DFT results

When a neutral Zr-on-Zn antisite in ZnZrO3 (space group R3c) (40-atom cell, from the pure elements) is calculated with DFT-PBEsol, the energy of formation is -1.27 eV.
We ran DFT-PBEsol on the neutral sulfur vacancy in a sheet of tungsten sulfide WS2 (under +1.2% of biaxial strain in its plane, 36-atom cell, W-rich) and found that its energy of formation is 1.87 eV.
When the neutral arsenic vacancy (site 6 of 6) in In7AlAs6Sb2 (space group Pm, no. 6) (32-atom cell, from the pure elements) is calculated with DFT-PBEsol, the energy of formation is 2.20 eV.
We ran DFT-PBE on a neutral Sc vacancy in LaScH4 (space group R-3m) (24-atom cell, from the pure elements) and found that its energy of formation is 3.31 eV.
When neutral antisite aluminum on the indium sublattice in cadmium indium aluminum oxide CdInAlO4 (space group Cm, no. 8) (under -1.6% of biaxial strain in the (11-20) plane (on the ordered crystal's own axes), 28-atom cell, from the pure elements) is calculated with MACE-MPA-0 (machine-learned potential), the energy of formation is -2.76 eV.
We ran SevenNet-0 (machine-learned potential) on the neutral gold vacancy in L12 PdAu3 (space group Pm-3m, no. 221) (32-atom cell, Au-rich) and found that its energy of formation is 0.67 eV.
We ran MACE-MPA-0 (machine-learned potential) on the neutral oxygen vacancy (site 2 of 4) in hafnium zirconium titanium oxide HfZrTi2O8 (space group P2, no. 3) (24-atom cell, from the pure elements) and found that its energy of formation is 5.32 eV.
We ran MACE-MPA-0 (machine-learned potential) on neutral antisite phosphorus on the nickel sublattice in NiSi3P4 (space group Fmm2, no. 42) (under +0.75% of biaxial strain in the (110) plane, 32-atom cell, from the pure elements) and found that its energy of formation is 3.16 eV.
We ran RPBE+D3 on neutral antisite indium on the antimony sublattice (next to 3 Ga and 1 In) in GaInAsSb (space group P3m1, no. 156) (36-atom cell, from the pure elements) (remark: doubtful: it includes the strain energy of another functional's geometry) and found that its energy of formation is 1.25 eV.
When the neutral oxygen interstitial in Nb3W2C2N3 (space group P3m1, no. 156) (40-atom cell, from the pure elements) is calculated with r2SCAN+rVV10 (remark: doubtful: it includes the strain energy of another functional's geometry), the energy of formation is 3.76 eV.
We ran r2SCAN+rVV10 on the neutral fluorine interstitial in 4H-SiC (32-atom cell, C-rich) (remark: doubtful: it includes the strain energy of another functional's geometry) and found that its energy of formation is 2.02 eV.
We ran MACE-MPA-0 (machine-learned potential) on the neutral oxygen vacancy in NaSbO2 (space group C2/c, no. 15) (32-atom cell, from the pure elements) and found that its energy of formation is 4.13 eV.
When the neutral lithium vacancy (10-fold site) in lithium zinc silicide Li2ZnSi3 (space group Cm, no. 8) (24-atom cell, from the pure elements) is calculated with PBE+D3 (remark: doubtful: it includes the strain energy of another functional's geometry), the energy of formation is 1.02 eV.
We ran DFT-PBE on a neutral Se vacancy (next to 2 Bi and 4 Sb) in a sheet of BiSb3Se3Te3 (20-atom cell, from the pure elements) and found that its energy of formation is 1.82 eV.
We ran PET-OMat-S (machine-learned potential) on a neutral Ga interstitial in AuGaTe2 (space group P3m1) (36-atom cell, from the pure elements) and found that its energy of formation is 0.06 eV.
We ran DFT-PBE on a neutral P-on-As antisite (next to 2 Al and 2 In) in In2AlPAs2 (space group Cm) (36-atom cell, from the pure elements) and found that its energy of formation is -0.06 eV.
We ran PET-MAD-S 1.6 (machine-learned potential) on the neutral copper interstitial in WTaS3Se (space group P3m1, no. 156) (36-atom cell, from the pure elements) (remark: doubtful: it includes the strain energy of another functional's geometry) and found that its energy of formation is 0.97 eV.
We ran PET-OMat-S (machine-learned potential) on a neutral S vacancy (site 3 of 4) in Li4GeSiS6 (space group Cm) (36-atom cell, from the pure elements) and found that its energy of formation is 2.54 eV.
When neutral antisite selenium on the tin sublattice (next to 3 S and 3 Se) in ordered SnS1.5Se0.5 (space group P3m1, no. 156) (24-atom cell, from the pure elements) is calculated with PET-MAD-S 1.6+D3(BJ) (machine-learned potential), the energy of formation is 2.14 eV.
When neutral antisite arsenic on the zirconium sublattice in TiP-type ZrAs (32-atom cell, Zr-rich) is calculated with SevenNet-l3i5 (machine-learned potential), the energy of formation is 5.34 eV.
We ran DFT-PBEsol on a neutral Cu vacancy in chalcopyrite CuGaSe2 (space group I-42d) (32-atom cell, from the pure elements) and found that its energy of formation is 0.43 eV.
When a neutral As vacancy (site 2 of 2) in In4PAs3 (space group I-42m) (32-atom cell, from the pure elements) is calculated with DFT-PBEsol (remark: doubtful: it includes the strain energy of another functional's geometry), the energy of formation is 2.57 eV.
When the neutral silver vacancy (site 2 of 3) in Li3Ag3Cl5Br (space group P3m1, no. 156) (36-atom cell, from the pure elements) is calculated with PBE+D3 (remark: doubtful: it includes the strain energy of another functional's geometry), the energy of formation is 0.81 eV.
When the neutral lead vacancy in galena (PbS) (space group Fm-3m, no. 225) (32-atom cell, Pb-rich) is calculated with DFT-PBE (remark: doubtful), the energy of formation is 2.47 eV.
We ran PBE+D3(BJ) on the neutral tellurium vacancy in Hf3S2Se3Te (space group P3m1, no. 156) (36-atom cell, from the pure elements) and found that its energy of formation is 2.99 eV.
We ran DFT-PBE on neutral antisite selenium on the zinc sublattice in ordered Mg0.5Zn0.5Se (space group P3m1, no. 156) (36-atom cell, from the pure elements) and found that its energy of formation is 2.93 eV.
When the neutral arsenic vacancy (next to 3 Al and 1 Ga) in ordered Ga0.2Al0.8As (space group I-4, no. 82) (30-atom cell, from the pure elements) is calculated with PET-MAD-S 1.6+D3(BJ) (machine-learned potential), the energy of formation is 4.13 eV.
We ran revPBE+D3(BJ) on a neutral gallium interstitial in CuPt-ordered GaAs0.5Sb0.5 (space group R3m, no. 160) (28-atom cell, from the pure elements) (remark: doubtful: it includes the strain energy of another functional's geometry) and found that its energy of formation is 1.39 eV.
When the neutral oxygen vacancy (site 3 of 6) in CaMn2Si4O12 (space group C2, no. 5) (38-atom cell, from the pure elements) is calculated with DFT (r2SCAN), the energy of formation is 5.09 eV.
When neutral antisite zirconium on the hafnium sublattice in hafnium zirconium selenide Hf2ZrSe6 (space group C2/m, no. 12) (27-atom cell, from the pure elements) is calculated with rev-vdW-DF2 (remark: doubtful: it includes the strain energy of another functional's geometry), the energy of formation is -0.06 eV.
We ran DFT (LDA) on a neutral N interstitial in Zr4CN3 (space group C2/m) (32-atom cell, from the pure elements) (remark: doubtful: it includes the strain energy of another functional's geometry) and found that its energy of formation is 0.94 eV.
When the neutral oxygen vacancy (next to 3 Si and 1 Zn) in ZnSiO3 (space group C2/m, no. 12) (30-atom cell, from the pure elements) is calculated with DFT-PBEsol, the energy of formation is 5.70 eV.